Simulation summary

Calculations on the reaction PH2* + H* → PH* + H2(g) (elimination from an adsorbed fragment; the group's H leaves with the other site's H, and its P atom bonds to that site) at neighbouring atoms of two dimers in one row (Si-PH2 and Si-H) on H-terminated Si(001)-(2×1) except at the reaction site (2.36 nm² slab cell) with r2SCAN+rVV10 (remark: not checked against measurements) yield a reaction energy with products at infinite separation of 1.61 eV, a reaction energy to the adsorbed products, before desorption of 1.56 eV and an energy needed to release the adsorbed product into the gas phase of 0.05 eV.
Calculations on the reaction Cl* + H* → HCl(g) (recombinative desorption) at neighbouring atoms of two dimers in one row (Ge-Cl and Ge-H) on otherwise unpassivated Ge(001)-(2×1) (2.56 nm² slab cell) with r2SCAN+rVV10 (remark: not checked against measurements) yield a reaction energy with products at infinite separation of 1.78 eV, a reaction energy to the adsorbed products, before desorption of 1.38 eV and an energy needed to release the adsorbed product into the gas phase of 0.40 eV.
With rev-vdW-DF2, we obtain for decomposition of surface-bound COH to surface OH and a C adatom on Si-terminated tetragonal WSi₂(112) (remark: not checked against measurements; the surface itself rearranges) a reaction energy at infinite separation of the adsorbed species of -1.12 eV.
Calculations on the reaction AlH(Me-amd)* → Al(Me-amd)* + H* on Ru(0001) (Me-amd: N,N'-dimethylacetamidinate) with RPBE//rev-vdW-DF2 (remark: this method puts whole depositions too far uphill) yield a reaction energy at infinite separation of the adsorbed species of 1.06 eV.
With optB88-vdW//rev-vdW-DF2, we obtain for surface decomposition of AlClF* to AlF* + Cl* on the Al termination of Al₃Ti(110) (remark: this method puts whole depositions too far uphill) a reaction energy at infinite separation of the adsorbed species of 0.47 eV.
With RPBE//rev-vdW-DF2, we obtain for the reaction SiCl3I* → SiCl3* + I* on Si-terminated NiSi2(111) (remark: not checked against measurements) a reaction energy at infinite separation of the adsorbed species of -1.00 eV.
With optB88-vdW//r2SCAN+rVV10, we obtain for the reaction Ru(tmm)(CO)3 → Ru(tmm)(CO)2* + CO (Ru(tmm)(CO)3 = tricarbonyl(trimethylenemethane)ruthenium) at a full inhibitor layer of acetic acid (bound by AcOH + OH* → C2H3O2* + H2O; 4.1 per nm²) on non-crystalline TiO₂ with 4.1 surface OH groups per square nanometer (lateral cell area: 1.46 nm²) (remark: not checked against measurements; one patch of a glass that a learned potential made) an E(adsorbed products) − E(separated reactants) of 0.49 eV and a ΔE_rxn (separated reactants → separated products) of 0.69 eV.
With ωB97M-V//r2SCAN+rVV10, we obtain for the reaction W(CO)6 → W(CO)5* + CO on non-crystalline SiO₂ with 4.1 surface OH groups per square nanometer (lateral cell area: 1.45 nm²) (remark: not checked against measurements; one patch of a glass that a learned potential made; the slab has a lower form) an E(adsorbed products) − E(separated reactants) of 0.06 eV, a ΔE_rxn (separated reactants → separated products) of 0.17 eV and an energy cost of desorbing the volatile by-product of 0.11 eV.
Calculations on the surface reaction AlF(ads) + H(ads) → Al(ads) + HF(ads) on Rh(111) with r2SCAN+rVV10//rev-vdW-DF2 (remark: this method puts whole depositions too far uphill; the slab's lower magnetic state isn't used) yield a reaction energy at infinite separation of the adsorbed species of 2.56 eV.
Calculations on the reaction P-O + NH3 → P-NH2 + H-O of one molecule with one P-O bond in PSG with a cation fraction P/(P + Si) of 1/9 (model Si₃₂P₄O₇₄) (one site chosen for a low-lying TS, d(P–O) = 1.59 Å, ∠P–O–P = 132°, 4 O on the attacked P, 2 P on the leaving O) with PBE0-D3(BJ) on r2SCAN+rVV10 geometries (remark: the same calculation in r2SCAN+rVV10 missed its lab check on reaction energies; the glass is a bond-switching model) yield a reaction energy relative to the gas-phase molecule and the pristine glass (negative = exothermic) of -0.05 eV.
With r2SCAN+rVV10, we obtain for the reaction Si-O + NH3 → Si-NH2 + H-O of one molecule with one Si-O bond in Si₂N₂O (amorphous) (averaged over 3 representative bonds) (remark: this method missed its lab check on reaction energies; a learned potential made the glass; at some sites the attacked bond doesn't fully break) a reaction energy relative to the gas-phase molecule and the pristine glass (negative = exothermic) of 1.46 eV.
Calculations on the reaction HfCp(NMe2)3 → Hf(C5H5)(NMe2)2* + NMe2* (HfCp(NMe2)3 = (cyclopentadienyl)tris(dimethylamido)hafnium) on non-crystalline HfO₂ with 6.7 surface OH groups per square nanometer (lateral cell area: 1.19 nm²) with optB88-vdW//r2SCAN+rVV10 (remark: not checked against measurements; one patch of a glass that a learned potential made; the path is probably at a poor site) yield a reaction energy before product desorption, relative to the separated reactants, with the surface annealed of -1.43 eV.